compound, symmetry, case, theory, remark, result
hexagonal LaNi3Si2, "P6_3/mmc, hexagonal", -, r2SCAN, -, N(E) within ~0.4 eV of E_F 0.602 states/eV per atom
hexagonal AuPt (10-10) surface, "P6_3/mmc, hexagonal", d_slab = 9.7 Å, HSE06, doubtful, N(E) within ~0.4 eV of E_F 0.492 states/eV per atom
orthorhombic BaPtSn3, "Fmm2, orthorhombic", -, rev-vdW-DF2, -, N(E) within ~0.4 eV of E_F 0.376 states/eV per atom
monoclinic B4InSb5, "Cm, monoclinic", "neutral vacancy on the boron sublattice (site 1 of 2), 30 atoms per supercell", r2SCAN, -, N(E) within ~0.4 eV of E_F 0.154 states/eV per atom
tetragonal Mo6TaV, "P4/mmm, tetragonal", "neutral vanadium-on-molybdenum antisite (site 2 of 3), 32 atoms per supercell", r2SCAN, -, N(E) within ~0.4 eV of E_F 0.521 states/eV per atom
tetragonal C3Ti2Zr, "I4/mmm, tetragonal", "silicon-on-carbon substitution (next to 2 Ti and 4 Zr), 1-in-15 replacement", r²SCAN+SOC, -, N(E) within ~0.4 eV of E_F 0.154 states/eV per atom
cubic AlMgScY, "F-43m, cubic", "neutral yttrium-on-aluminum antisite, 32 atoms per supercell", r²SCAN-L, -, N(E) within ~0.4 eV of E_F 0.807 states/eV per atom
ikunolite (Bi4S3), -, -, vdW-DF2, -, N(E) within ~0.4 eV of E_F 0.197 states/eV per atom
monoclinic C5HfNb2Si2, "Cm, monoclinic", "vanadium-on-niobium substitution (site 1 of 2), 1-in-6 replacement", LDA, -, N(E) within ~0.4 eV of E_F 0.377 states/eV per atom
orthorhombic Ge2Si2TaTi3, "Pmm2, orthorhombic", "neutral vacancy on the silicon sublattice (site 2 of 2), 32 atoms per supercell", r²SCAN+SOC, -, N(E) within ~0.4 eV of E_F 0.597 states/eV per atom
tetragonal GaPtZr4, "I422, tetragonal", "hafnium-on-zirconium substitution, 1-in-16 replacement", PBEsol, -, N(E) within ~0.4 eV of E_F 1.057 states/eV per atom
YRuGa3, Pm-3m, "In substituting for Ga (10-fold site), 1 in 18", PBEsol, -, N(E) within ~0.4 eV of E_F 0.415 states/eV per atom
Ta3W13, Amm2, "neutral C interstitial, 32-atom cell", SOGGA, -, N(E) within ~0.4 eV of E_F 0.417 states/eV per atom
ZrFe3B2, P6/mmm, -, PBEsol, -, N(E) within ~0.4 eV of E_F 0.835 states/eV per atom; spin polarization ratio near the Fermi energy -37.42 %; max. atomic spin moment m_s 0.904 μB
tetragonal Au3GaMg4, "P4/mmm, tetragonal", -, r²SCAN+SOC, -, N(E) within ~0.4 eV of E_F 0.257 states/eV per atom
Al2PN, P4/mmm, -, LDA, -, N(E) within ~0.4 eV of E_F 0.184 states/eV per atom
cubic CuGaIrPd, "F-43m, cubic", "neutral vacancy on the gallium sublattice, 32 atoms per supercell", GAM, -, N(E) within ~0.4 eV of E_F 0.675 states/eV per atom
rhombohedral BiCuSr, "R3m, rhombohedral", -, mBEEF, -, N(E) within ~0.4 eV of E_F 0.173 states/eV per atom
hexagonal Co3Ni, "P-6m2, hexagonal", -, rMS-RPBEl, -, N(E) within ~0.4 eV of E_F 0.834 states/eV per atom; spin polarization ratio near the Fermi energy -64.84 %; max. atomic spin moment m_s 1.767 μB
hexagonal CCr5Ge3, "P6_3/mcm, hexagonal", "boron-on-carbon substitution, 25% B doping", optB88-vdW, -, N(E) within ~0.4 eV of E_F 0.964 states/eV per atom; spin polarization ratio near the Fermi energy -1.17 %; total magnetic moment per cell 12.6 μB; max. atomic spin moment m_s 0.747 μB
monoclinic Ag5Mg5Zn2, "C2/m, monoclinic", "neutral vacancy on the magnesium sublattice (site 2 of 3), 36 atoms per supercell", r2SCAN, -, N(E) within ~0.4 eV of E_F 0.296 states/eV per atom
monoclinic La2Ni, "C2/m, monoclinic", "neutral vacancy on the nickel sublattice, 30 atoms per supercell", SG4, -, N(E) within ~0.4 eV of E_F 1.211 states/eV per atom
tetragonal Au2MnPd9, "P4/mmm, tetragonal", "zinc-on-gold substitution, 1-in-4 replacement", PBEsol, -, N(E) within ~0.4 eV of E_F 1.020 states/eV per atom; spin polarization ratio near the Fermi energy 3.75 %; max. atomic spin moment m_s 3.925 μB
tetragonal InPt6W, "P4/mmm, tetragonal", -, SG4, -, N(E) within ~0.4 eV of E_F 0.654 states/eV per atom